Calculated properties

Compound	Space group	Theory	Formation energy per atom [eV per atom]
LiCa2InGe2	Pnma	r2SCAN	-0.68
Cs3AuI2	Immm	r2SCAN+rVV10	-1.24
Rb3Pb2PaO6	P-3m1	r2SCAN	-2.23
ScCoRuAl	F-43m	r2SCAN	-0.50
Ba2Zn5Sn3	Ibam	r2SCAN	-0.42
Sr3Ga2Ge2	C2/m	r2SCAN	-0.62
La2Zn3Ge4	Cmce	r2SCAN	-0.49
GdIrSi	Pnma	r2SCAN	-1.06
Rb3SrHg2F9	P-3m1	r2SCAN	-2.65
Tl2PbCl2F2	I4/mmm	r2SCAN+rVV10	-1.72
Y4RuPd2	R-3m	r2SCAN	-0.61
YScPt6	P4/mmm	r2SCAN	-1.08